Simulation summary

| compound | case | theory | remark | result |
|---|---|---|---|---|
| interstitial H near the interface of nitrided SiO2 on Si0.75Ge0.25(110) strained to Si | distance to interface 2 = 5.1 Å, in a-SiO2, CN(O) = 1 at q = +1, CN(Si) = 1 at q = -1 | DFT-HSE06 | one site in one model; one charge is only metastable; its depth differs with its charge; this method missed its lab check | ε(+1/0) − E_VBM, Si0.75Ge0.25 1.47 eV; distance below the Si0.75Ge0.25 CBM of the Fermi level at which charge states +1 and 0 have equal formation energy -0.57 eV; Fermi level above the amorphous SiO2 VBM at which charge states +1 and 0 have equal formation energy 5.31 eV; E_CBM(a-SiO2) − ε(+1/0) 2.16 eV; ε(0/-1) − E_VBM, Si0.75Ge0.25 -0.44 eV; distance below the Si0.75Ge0.25 CBM of the Fermi level at which charge states 0 and -1 have equal formation energy 1.34 eV |
| Ti on Si's site near the interface of pseudomorphic Si0.75Ge0.25 on Si(001) | 2.1 Å into the Si0.75Ge0.25 from interface 1, at a site bonded to 4 Si | DFT-r2SCAN | one site in one model | ε(0/-1) − E_VBM, Si0.75Ge0.25 0.49 eV |